Calculated properties

crystal  space group  theory  formation energy per atom [eV per atom]
TaCo3Al2  P4/mmm  MACE-MPA-0 (machine-learned potential)  -0.46